Relaxed structures from a DFT study of these cases:
- solid Er(C2H12B2N)3(thf) (C2H12B2N has SMILES [BH3-][N+]([BH3-])(C)C); molecular crystal, an ordered model of a disordered crystal
- gaseous Er(C2H12B2N)3(thf) (C2H12B2N has SMILES [BH3-][N+]([BH3-])(C)C); an ordered model of a disordered crystal

They can include metastable forms, forms that only their symmetry keeps from distorting, and reference structures, such as a clean host or a free molecule. Many lattices were held, and may come from another functional.

The crystal (ErB6C10H44N3O), relaxed in rev-vdW-DF2 with the lattice free:
{"group": "Pca2_1", "cell": {"a": 21.317, "b": 10.214, "c": 20.248}, "sites": [["B", "4a", 0.0256, 0.3841, 0.135], ["B", "4a", 0.0324, 0.6022, 0.0754], ["B", "4a", 0.0426, 0.5438, 0.8101], ["B", "4a", 0.0664, 0.8051, 0.2704], ["B", "4a", 0.1, 0.0333, 0.002], ["B", "4a", 0.1213, 0.423, 0.7386], ["B", "4a", 0.123, 0.5873, 0.266], ["B", "4a", 0.1538, 0.0077, 0.8905], ["B", "4a", 0.1684, 0.086, 0.4286], ["B", "4a", 0.2208, 0.2625, 0.4973], ["B", "4a", 0.229, 0.8644, 0.6047], ["B", "4a", 0.2493, 0.7544, 0.9952], ["C", "4a", 0.0079, 0.3983, 0.012], ["C", "4a", 0.0139, 0.1083, 0.617], ["C", "4a", 0.0454, 0.1069, 0.9001], ["C", "4a", 0.0554, 0.9878, 0.6137], ["C", "4a", 0.0569, 0.8757, 0.9184], ["C", "4a", 0.0706, 0.9654, 0.6866], ["C", "4a", 0.0813, 0.1039, 0.7115], ["C", "4a", 0.1071, 0.2815, 0.4692], ["C", "4a", 0.1132, 0.4265, 0.0546], ["C", "4a", 0.1163, 0.7142, 0.3732], ["C", "4a", 0.142, 0.6562, 0.7726], ["C", "4a", 0.1444, 0.0923, 0.1504], ["C", "4a", 0.1496, 0.4857, 0.8548], ["C", "4a", 0.1536, 0.1602, 0.2165], ["C", "4a", 0.1545, 0.6921, 0.5609], ["C", "4a", 0.1831, 0.797, 0.2862], ["C", "4a", 0.1832, 0.3151, 0.3829], ["C", "4a", 0.225, 0.1554, 0.2245], ["C", "4a", 0.2433, 0.6275, 0.1017], ["C", "4a", 0.2474, 0.1848, 0.155], ["Er", "4a", 0.0035, 0.6085, 0.2074], ["Er", "4a", 0.2264, 0.0219, 0.0062], ["H", "4a", 0.0016, 0.1093, 0.929], ["H", "4a", 0.0122, 0.8747, 0.9457], ["H", "4a", 0.0126, 0.1677, 0.5719], ["H", "4a", 0.0146, 0.2915, 0.0088], ["H", "4a", 0.0176, 0.5858, 0.7591], ["H", "4a", 0.0178, 0.7498, 0.2901], ["H", "4a", 0.0223, 0.4338, 0.8234], ["H", "4a", 0.0224, 0.4453, 0.9654], ["H", "4a", 0.023, 0.3855, 0.593], ["H", "4a", 0.0293, 0.5856, 0.6462], ["H", "4a", 0.0303, 0.9193, 0.7119], ["H", "4a", 0.0309, 0.2658, 0.134], ["H", "4a", 0.0312, 0.9043, 0.5909], ["H", "4a", 0.0314, 0.6193, 0.855], ["H", "4a", 0.0336, 0.0841, 0.8486], ["H", "4a", 0.0345, 0.9162, 0.1316], ["H", "4a", 0.0418, 0.5801, 0.5211], ["H", "4a", 0.0422, 0.662, 0.0246], ["H", "4a", 0.0478, 0.8576, 0.8656], ["H", "4a", 0.0515, 0.0485, 0.0321], ["H", "4a", 0.0605, 0.4286, 0.1784], ["H", "4a", 0.0641, 0.919, 0.2877], ["H", "4a", 0.0675, 0.1189, 0.763], ["H", "4a", 0.0676, 0.6464, 0.119], ["H", "4a", 0.0687, 0.2029, 0.9026], ["H", "4a", 0.0701, 0.7966, 0.2098], ["H", "4a", 0.0705, 0.2638, 0.4319], ["H", "4a", 0.0728, 0.6604, 0.3837], ["H", "4a", 0.0743, 0.5313, 0.2838], ["H", "4a", 0.0876, 0.7985, 0.938], ["H", "4a", 0.092, 0.3267, 0.7583], ["H", "4a", 0.0964, 0.2266, 0.5145], ["H", "4a", 0.0964, 0.466, 0.6876], ["H", "4a", 0.0984, 0.0087, 0.5853], ["H", "4a", 0.1027, 0.1249, 0.1232], ["H", "4a", 0.1087, 0.3868, 0.4811], ["H", "4a", 0.1124, 0.9044, 0.6943], ["H", "4a", 0.1144, 0.8121, 0.3959], ["H", "4a", 0.1153, 0.6908, 0.7297], ["H", "4a", 0.1211, 0.3214, 0.0463], ["H", "4a", 0.1228, 0.6037, 0.2059], ["H", "4a", 0.1281, 0.1097, 0.2563], ["H", "4a", 0.1285, 0.4825, 0.011], ["H", "4a", 0.1286, 0.7682, 0.5338], ["H", "4a", 0.1291, 0.9399, 0.0264], ["H", "4a", 0.1294, 0.0564, 0.3873], ["H", "4a", 0.1301, 0.1363, 0.7055], ["H", "4a", 0.1313, 0.3901, 0.8707], ["H", "4a", 0.1321, 0.1339, 0.0056], ["H", "4a", 0.1338, 0.68, 0.6104], ["H", "4a", 0.137, 0.2624, 0.214], ["H", "4a", 0.139, 0.7296, 0.8123], ["H", "4a", 0.1403, 0.4581, 0.0978], ["H", "4a", 0.1435, 0.5578, 0.8948], ["H", "4a", 0.1437, 0.9847, 0.1557], ["H", "4a", 0.1463, 0.2998, 0.3457], ["H", "4a", 0.1497, 0.9854, 0.8315], ["H", "4a", 0.1514, 0.5986, 0.5339], ["H", "4a", 0.1566, 0.6602, 0.3935], ["H", "4a", 0.1581, 0.0285, 0.4812], ["H", "4a", 0.1677, 0.5202, 0.2824], ["H", "4a", 0.1755, 0.3948, 0.7264], ["H", "4a", 0.1775, 0.1156, 0.9008], ["H", "4a", 0.1819, 0.8952, 0.3086], ["H", "4a", 0.1858, 0.42, 0.3952], ["H", "4a", 0.1861, 0.9197, 0.9155], ["H", "4a", 0.1892, 0.8053, 0.2324], ["H", "4a", 0.1915, 0.6423, 0.7584], ["H", "4a", 0.1942, 0.6585, 0.1066], ["H", "4a", 0.1945, 0.7889, 0.003], ["H", "4a", 0.198, 0.9497, 0.5754], ["H", "4a", 0.1999, 0.4758, 0.8434], ["H", "4a", 0.2071, 0.1403, 0.6428], ["H", "4a", 0.2084, 0.1861, 0.5425], ["H", "4a", 0.2115, 0.8591, 0.6619], ["H", "4a", 0.2147, 0.8912, 0.1023], ["H", "4a", 0.2199, 0.8432, 0.4685], ["H", "4a", 0.2211, 0.0561, 0.4076], ["H", "4a", 0.2216, 0.3743, 0.5176], ["H", "4a", 0.2226, 0.7412, 0.3071], ["H", "4a", 0.2272, 0.2356, 0.9733], ["H", "4a", 0.2286, 0.2826, 0.3632], ["H", "4a", 0.2366, 0.6126, 0.6513], ["H", "4a", 0.2406, 0.0573, 0.2402], ["H", "4a", 0.2434, 0.2276, 0.2597], ["H", "4a", 0.2459, 0.5357, 0.0735], ["H", "4a", 0.248, 0.6571, 0.4605], ["H", "4a", 0.2497, 0.2907, 0.1447], ["N", "4a", 0.0455, 0.451, 0.0677], ["N", "4a", 0.0878, 0.0049, 0.9268], ["N", "4a", 0.1152, 0.5295, 0.7949], ["N", "4a", 0.1234, 0.7271, 0.3003], ["N", "4a", 0.1689, 0.2386, 0.4434], ["N", "4a", 0.2213, 0.7315, 0.5663], ["O", "4a", 0.0419, 0.1893, 0.6695], ["O", "4a", 0.1998, 0.1276, 0.1105]]}

A free molecule (6 B, 10 C, 1 Er, 44 H, 3 N and 1 O atoms), relaxed in rev-vdW-DF2:
65
pbc="F F F"
H -0.101 2.196 -2.251
H 1.169 1.419 -3.255
H 3.312 0.986 -0.383
H 2.337 2.326 0.306
H 1.94 3.732 -3.282
H 1.345 4.017 -1.621
H 3.747 3.563 -1.248
H 3.722 2.233 -2.44
H -1.719 4.146 2.342
H -0.526 2.964 2.972
H -2.205 2.945 3.597
H -4.011 2.179 2.16
H -3.645 1.622 0.498
H -3.526 3.368 0.895
H 2.654 -4.033 2.213
H 3.938 -2.78 2.023
H 2.917 -3.248 0.625
H 1.688 -2.755 4.04
H 1.218 -1.047 3.776
H 2.956 -1.488 3.846
H -2.052 -1.76 -4.447
H -2.647 -0.435 -3.396
H -3.491 -2.015 -3.388
H -2.402 -3.952 -2.403
H -0.786 -3.774 -1.65
H -0.949 -3.69 -3.436
H -0.503 0.552 2.374
H -2.357 0.408 3.15
H -1.068 3.475 -0.073
H 0.135 -3.519 2.07
H 3.432 -0.32 1.544
H 0.303 -1.329 -3.54
H -3.365 -2.099 -0.817
H -2.058 -0.096 1.248
H -1.391 1.55 -0.486
H 0.129 2.076 0.749
H -0.285 -1.581 1.909
H 0.548 -2.565 0.346
H 1.503 0.176 1.645
H 2.175 -0.923 0.084
H 0.507 -1.674 -1.581
H -0.489 -0.036 -2.219
H -2.341 -0.366 -0.929
H -1.515 -2.016 -0.095
O 1.409 1.201 -1.194
C 0.976 2.012 -2.347
C 2.62 1.801 -0.623
C 1.816 3.278 -2.289
C 3.125 2.767 -1.682
C -1.581 3.116 2.707
C -3.375 2.346 1.277
C 2.929 -3.093 1.712
C 1.956 -1.82 3.525
C -2.511 -1.522 -3.475
C -1.429 -3.442 -2.476
N -1.951 2.15 1.644
N 1.945 -2.038 2.057
N -1.624 -1.974 -2.375
B -1.709 0.667 2.157
B -1.016 2.35 0.388
B 0.499 -2.474 1.572
B 2.307 -0.705 1.295
B -0.24 -1.218 -2.458
B -2.272 -1.595 -0.975
Er -0.115 -0.241 0.084
